DFT results

B2InY2 (P-6m2), (10-11) surface plane / r²SCAN / surface energy 1.12 J/m2
CdCuNb6 (Pm-3) / r²SCAN / bulk modulus B 167 GPa
WMo2Tc3Al (P42/mmc) / r²SCAN / volume 14.9 Å³ per atom
Ga3HfIr2Os2 (R3m) / PBEsol / D_calc 16.54 g/cm3 / ΔE vs. competing phases 111 meV atom⁻¹ / DOS at the Fermi level 0.22 per eV per atom